Calculated properties

Crystal, Symmetry, System, Method, Remark, Tensile surface stress averaged over directions [N/m]
K4Na2O15Si6 (10-1) surface, C2/c, "outermost layer Na, subsurface O", DFT-r2SCAN, -, 0.9
BaB6, Pm-3m, "(100) surface, ending in half a plane of Ba over B", DFT-r2SCAN, -, 0.5
Ge2Ir2La (101) surface, P4/nmm, "outermost layer half a plane of La, subsurface IrGe", DFT-r2SCAN, -, 2.3
Ga2Ir2La (101) surface, I4/mmm, "outermost layer Ga, subsurface Ir", DFT-r2SCAN, -, 0.9
Cl4Na2Pd (100) surface, P4/ncc, "outermost layer Cl, subsurface Na", DFT-r2SCAN, -, -0.2
GaLaPt (101) surface, Pnma, "outermost layer LaPt, subsurface La", DFT-r2SCAN, -, 1.1
Fe7O24P6 (001) surface, P-1, "outermost layer O, subsurface FeO", r2SCAN+U, -, 1.1
BMg2 (10-10) surface, P-3m1, "outermost layer half a plane of Mg, subsurface MgB", DFT-r2SCAN, -, 1.0
SrPd2Al5, Immm, "(103) surface, ending in Pd over 2 Al", DFT-r2SCAN, -, 0.5
Bi2CoNiO6 (10-1) surface, P2_1/c, "outermost layer 2 O, subsurface O", DFT-r2SCAN, -, -0.1
inverse Heusler CoFe2Ge (100) surface, -, "outermost layer half a plane of FeGe, subsurface FeCo", DFT-r2SCAN, -, 3.3
CrIr3, Pm-3m, "(110) surface, ending in half a plane of Ir over CrIr", DFT-r2SCAN, -, 1.7
O5Ti4 (001) surface, I4/m, "outermost layer O5Ti4, subsurface O5Ti4", DFT-r2SCAN, -, 3.1
Ca5MgZn2 (001) surface, I4/mcm, "outermost layer half a plane of Mg, subsurface 2 Ca", DFT-r2SCAN, -, 0.2
AsCuSr (0001) surface, P6_3/mmc, "outermost layer half a plane of Sr, subsurface CuAs", DFT-r2SCAN, "The ionisation energy lies outside the usual range, so it may be wrong", 0.4
CoGaAl2, Cmcm, "(001) surface, ending in Al over CoGa", DFT-r2SCAN, -, 2.5
Co8Pt3 (31-2) surface, C2/m, "outermost layer Co8Pt3, subsurface Co8Pt3", DFT-r2SCAN, -, 2.3
Hf3P2 (013) surface, Pnma, "outermost layer P, subsurface P and 2 Hf", DFT-r2SCAN, -, 2.2
DyAsTe, Pnma, "(101) surface, ending in DyTe over Te", DFT-r2SCAN, 4f levels left out, 0.7
O5Sc2Zn2 (11-20) surface, R3m, "outermost layer O5Sc2Zn2, subsurface O5Sc2Zn2", DFT-r2SCAN, -, 0.8
Zr3AsN, Cmcm, "(001) surface, ending in half a plane of ZrAs over Zr", DFT-r2SCAN, -, 1.9
NbIrGe, Pnma, "(210) surface, ending in Ge over Nb", DFT-r2SCAN, -, 2.4
Ca2MnO6V (12-1) surface, P2_1/m, "outermost layer half a plane of O, subsurface half a plane of O and O", r2SCAN+U, -, -0.2
Zr5Sn3N, P63/mcm, "(10-11) surface, ending in half a plane of ZrSn over ZrSn and Zr", DFT-r2SCAN, -, 1.2